PBEsol predicts that Ta at the (20-21)[1-210] symmetric tilt grain boundary in hcp Ru (one solute atom per 0.72 nm²) (remark: only its sign in r2SCAN was checked against measurements) has a Rice-Wang strengthening energy per solute atom (positive = strengthening, negative = embrittling), solute left at its as-cleaved site of 0.13 eV.

r²SCAN molecular dynamics gives one impact of a neutral 5 eV H atom on Si(100)-(2×1), with one Cl on each dimer atom (incident along the normal, on a line that passes 1.91 Å from Si 1.2 Å below the top and 0.14 Å from Si 2.5 Å below the top, slab at 0 K, depths below the host's highest atom, negative above it) (remark: one trajectory, not a mean) a depth of the projectile at t = 12.4 fs of 0.33 angstrom, a depth of the projectile at t = 14.3 fs of 0.96 angstrom, a depth of the projectile at t = 16.7 fs of 1.46 angstrom, a depth of the projectile at t = 20.1 fs of 0.70 angstrom, a depth of the projectile at t = 26.5 fs of -1.10 angstrom and a depth of the projectile at t = 33.4 fs of -2.92 angstrom.

DD-PBE0 on HSE06 geometries predicts that a silicon–oxygen divacancy in α-quartz SiO₂ (P3₂21) (charge +1, spin 1/2, about C1 symmetry, nucleus: O with 2 Si at 1.71 to 1.72 Å, part of the defect, 2.93 Å from the atom with the most spin) (remark: this charge is never the stable one) has an isotropic ¹⁷O HFCC of -0.40 MHz, an anisotropic part b of the ¹⁷O hyperfine interaction (A∥ = a_iso + 2b) of -0.85 MHz, an electric quadrupole interaction constant eQV_zz/h of O-17 of -8.09 MHz and a net unpaired spin inside the atomic Voronoi polyhedron of 0.003 electrons.

transition-state theory on rev-vdW-DF2//r²SCAN+rVV10 gives the reaction TaCl5 → TaCl4* + Cl* at a full inhibitor layer of (dimethylamino)trimethylsilane (bound by SiMe3(NMe2) → SiC5H14N* + ½ H2; 2.0 per nm²), less one molecule per cell, on bare Mo(110) (1.54 nm² cell, gas at 10 Pa) (remark: not checked against measurements; the product can fall back, so it assumes a further step that takes 1 s; with estimated vibrations) a log10 of the net turnover frequency in s⁻¹ at 250 °C, neglecting competing reactions of 0.4, a log10 of the net turnover frequency in s⁻¹ at 400 °C, neglecting competing reactions of 0.3 and a log10 of the net turnover frequency in s⁻¹ at 550 °C, neglecting competing reactions of 0.2.

PBE0-D3(BJ)//ωB97X-D3(BJ) gives the gas-phase dissociative electron attachment e⁻ + MoCl4(OtBu) → MoCl3(OtBu)⁻ + Cl (remark: not checked against measurements) a thermochemical threshold Eth(0 K) of 0.25 eV.

ωB97M-V//r²SCAN+rVV10 gives the reaction [C4H7O2]* + Mo(CO)6 → [C4H7O2]Mo(CO)5* + CO at a full inhibitor layer of butanoic acid (bound by nPrCOOH + NH2* → C4H7O2* + NH3; 4.3 per nm²), less one molecule per cell, on amorphous Si3N4 with 4.3 NH2 and 4.3 NH per nm² (1.16 nm² cell) (remark: not checked against measurements; its edge-sharing tetrahedra may be unusually reactive; one patch of a glass that a learned potential made; the slab has a lower form) a ΔETS (vs. separated reactants) of 0.65 eV, an activation energy from the adsorbed state of 1.34 eV, a reaction energy before product desorption, relative to the separated reactants of 0.21 eV and a reaction energy from the separated reactants to the separated products of 0.33 eV.

r²SCAN + T-matrix and Boltzmann transport gives Sb on In's site in zinc-blende InP (F-43m) (neutral, 1e20 defects/cm³) (remark: this method missed its lab check) a κL (300 K, defect mass perturbation only) of 63.1 W/(m K) and a κ_lat at 300 K with the defect modeled as a pure force-constant perturbation of 17.2 W/(m K).

r²SCAN with semicore states predicts that an O atom (bonded to 2 In and 2 Zn at 1.97 to 2.15 Å) in a-InZnO (In:Zn = 1:1) (defect-free, quenched sample 4) (remark: such values missed their lab check; a learned potential made the glass; the sign means little, as η is near 1) has a ¹⁷O NMR quadrupolar coupling parameter C_Q of 3.08 MHz.